rev-vdW-DF2 predicts that a 6-atom Au cluster on monolayer MoS2 (unreacted with the surface) (remark: the same calculation in r2SCAN+rVV10 missed its lab check; the flat form isn't level) has an energy of the heaped or upright form less the flat-lying form of -0.14 eV. rev-vdW-DF2//r²SCAN+rVV10 gives the reaction MoCl5 → MoCl4* + Cl* at a full inhibitor layer of acetic acid (bound by AcOH → C2H3O2* + ½ H2; 7.4 per nm²), less one molecule per cell, on clean W(110) surface (1.48 nm² cell) (remark: not checked against measurements; a product has no bond to the surface, and might desorb; the inhibitors move aside, over an unknown barrier) a reaction energy to the adsorbed products, relative to the separated reactants of -1.33 eV. r²SCAN on r²SCAN+rVV10 geometries gives a surface O atom (bonded to H and 2 La, and to Zr of the adsorbate; donating an H bond to O; 0.1 Å above the adsorbate-free surface's top heavy atom) beside the adsorbed product of the step O-H* + ZrCp(NMe2)3 → O-Zr(C5H5)(NMe2)2* + HNMe2 on hexagonal La₂O₃(0001) hydroxylated to 10.0 OH groups/nm² (coverage 0.83 per nm²) (remark: one of several forms of this termination; the surface is metastable, as it has a lower form; the product may have lower forms; a little less sure, as it converged slowly) a final-state partial charge on O from Bader analysis, including the charge of the core hole of -0.85 e. rev-vdW-DF2 gives Rh(acac)(cod) adsorbed on Rh(111) precovered with 10.2 H per nm² (1.57 nm² cell, acac: acetylacetonate, cod: 1,5-cyclooctadiene) (remark: this method missed its lab check on clean surfaces) an energy of adsorption (negative = exothermic) of -2.34 eV and a weakening of adsorption relative to the clean surface (positive if weaker) of 0.35 eV.